- wurtzite AlN, substitutional strontium impurity at the aluminum site, net spin 2 μB at charge +1 and 1 μB at charge 0: DD-r2SCAN (remark: such barriers missed their lab check, and real ones can be far lower) ΔEb for h⁺ capture (Marcus), initial charge state 0 0.05 eV